Simulation summary

r2SCAN run on Al4PdNi15 (P4/mmm) finished: formation energy = -0.32 eV/atom
r2SCAN run on scheelite scandium orthovanadate(112) surface finished: E_surf = 0.91 J/m²
r2SCAN run on rhombohedral perovskite lanthanum aluminium oxide finished: rigidity modulus = 110 GPa, Young's modulus = 280 GPa
r2SCAN run on Ni2NaS2 (P-3m1) finished: rigidity modulus = 32 GPa, Young's modulus = 84 GPa
r2SCAN run on InMn3C(310) surface (Pm-3m) finished: vacuum work function = 4.07 eV
r2SCAN run on AuReNb6(201) surface (Pm-3) finished: vacuum work function = 4.12 eV
r2SCAN run on ZnKAs (P6_3/mmc) finished: net magnetization = 0.00 Bohr magnetons per atom
the study of a defect (r2SCAN+rVV10, against HSE06's band edges) run on dry ice (carbon dioxide), N(O) defect finished: ΔH_f of the defect at E_F = E_VBM + E_g/2 in its most favorable growth limit = 3.85 eV
r2SCAN run on BaZnO2 (Cmcm) finished: electronic dielectric permittivity ε_el (r2SCAN meta-GGA) = 4.13
r2SCAN run on FeCoSi2 (P21), (021) surface finished: E_surf = 2.23 J/m²
r2SCAN's harmonic phonons run on MgSn(BO3)2 (R-3) finished: zero-point renormalization of the band gap at fixed lattice parameters (r2SCAN phonons) = -721 meV, phonon-induced bandgap shift ΔE_g at T = 300 K (r2SCAN phonons, no thermal expansion) = -853 meV
r2SCAN+rVV10 run on PdBa4 (P2/m) finished: formation energy = -0.27 eV/atom